We ran LDA on KNa<sub>5</sub>O<sub>2</sub>S [Cm] and found that its m<sub>e</sub>* is 0.30 m0.
When ScAlTa<sub>2</sub>O<sub>8</sub> [Cmmm] is calculated with r2SCAN+rVV10 (remark: doubtful), the m<sub>e</sub>* is 1.08 m0.
When Pb2CdSSe2 [Imm2] is calculated with vdW-DF3-opt2 (remark: doubtful), the m<sub>e</sub>* is 0.17 m0.
We ran PBEsol on K<sub>3</sub>RbCdAs<sub>2</sub> [R3m] and found that its m<sub>e</sub>* is 0.23 m0.
When BeZn<sub>2</sub>S<sub>3</sub> [P3m1] is calculated with PBEsol, the m<sub>e</sub>* is 0.22 m0.
We ran EV93 on ZrSn<sub>2</sub>C<sub>3</sub> [Imm2] and found that its m<sub>e</sub>* is 0.35 m0.
When BaZn<sub>2</sub>P<sub>2</sub> [P-3m1] (lattice fixed to that of SrZn<sub>2</sub>P<sub>2</sub>) is calculated with PBEsol (remark: doubtful), the m<sub>e</sub>* is 0.32 m0.
We ran r2SCAN on Al<sub>3</sub>InO<sub>4</sub> [Amm2] and found that its m<sub>e</sub>* is 0.94 m0.
When Te4O4SeS3 [Cm] is calculated with rVV10, the m<sub>e</sub>* is 0.26 m0.
When half-Heusler HfPtGe is calculated with HSE06, the m<sub>e</sub>* is 0.85 m0.
We ran HLE17 on Ga2SeTe2 [Imm2] and found that its m<sub>e</sub>* is 0.20 m0.
When NaLi<sub>2</sub>PBr<sub>6</sub> [R-3] is calculated with HSE06 (remark: doubtful), the m<sub>e</sub>* is 1.64 m0.
When CsRbH<sub>2</sub>Se<sub>2</sub> [Pm] is calculated with PBEsol, the m<sub>e</sub>* is 0.34 m0.
When wurtz-stannite Ag<sub>2</sub>CdSiS<sub>4</sub> is calculated with r2SCAN, the m<sub>e</sub>* is 0.22 m0.
We ran HLE16 on BaMgAg2V2O8 [P-3] (remark: doubtful) and found that its m<sub>e</sub>* is 7.11 m0.
We ran r2SCAN+SOC on In<sub>2</sub>GaAlSb<sub>2</sub>P<sub>2</sub> [P1] and found that its m<sub>e</sub>* is 0.08 m0.
When Rb<sub>2</sub>NaInI<sub>4</sub> [P2/m] is calculated with r2SCAN, the m<sub>e</sub>* is 0.55 m0.
When Li<sub>2</sub>TaNbO<sub>6</sub> [Amm2] is calculated with PBEsol (remark: doubtful), the m<sub>e</sub>* is 2.57 m0.
When Ga4Te3Se [Pm] is calculated with MS-B86bl (remark: doubtful), the m<sub>e</sub>* is 0.09 m0.
We ran mBEEF on Nb2Fe3Sn2 [R3m] and found that its m<sub>e</sub>* is 0.37 m0.
We ran r2SCAN on In2HfBr6 [C2/m] (remark: doubtful) and found that its m<sub>e</sub>* is 1.44 m0.
We ran HSE06 on KCP [Cc] (remark: doubtful) and found that its m<sub>e</sub>* is 1.16 m0.
We ran TASK on LiYAuIn [F-43m] and found that its m<sub>e</sub>* is 0.46 m0.
When Sn4S6TeSe [P3m1] is calculated with r2SCAN, the m<sub>e</sub>* is 0.42 m0.
We ran r2SCAN on CsK<sub>2</sub>InCl<sub>6</sub> [R-3] and found that its m<sub>e</sub>* is 0.79 m0.
We ran PBEsol on BeScAlSe<sub>4</sub> [I-4] and found that its m<sub>e</sub>* is 0.88 m0.
We ran r2SCAN on Sr<sub>2</sub>Ag<sub>2</sub>AsPO<sub>8</sub> [Amm2] and found that its m<sub>e</sub>* is 0.41 m0.
When LiSrSb [P4/nmm] is calculated with r2SCAN (remark: doubtful), the m<sub>e</sub>* is 0.21 m0.
When HgHfO3 [R-3c] is calculated with rev-vdW-DF2, the m<sub>e</sub>* is 0.38 m0.
We ran HSE06 on Ag3PS4 [I-42m] and found that its m<sub>e</sub>* is 0.24 m0.
When Mg<sub>2</sub>Hg<sub>2</sub>SeTe<sub>3</sub> [P-4m2] is calculated with HLE16, the m<sub>e</sub>* is 0.17 m0.
We ran r2SCAN on Ca<sub>3</sub>La<sub>3</sub>As<sub>2</sub>PS<sub>3</sub> [Cm] (remark: doubtful) and found that its m<sub>e</sub>* is 0.36 m0.